Simulation summary

La2CdS4 (Fd-3m); optB88-vdW (remark: without LO-TO splitting); ω_max(Γ) 295 cm^-1